When the reaction O-H* + MoCl5 → O-MoCl4* + HCl at a full inhibitor layer of aniline (bound by aniline + OH* → C6H6N* + H2O; 2.3 per nm²), less one molecule per cell, on hydroxylated m-ZrO$_2$($\bar{1}$11) surface (4.5 bridging OH/nm²) (1.33 nm² slab cell, gas phase at 10 Pa) is calculated with transition-state theory on rev-vdW-DF2//r²SCAN+rVV10 (remark: not checked against measurements; with estimated vibrations), the Arrhenius activation energy of desorption of the gaseous product (400 °C) is 0.36 eV and the log10 of the rate constant of desorption of the gaseous product in s⁻¹ (400 °C) is 12.7.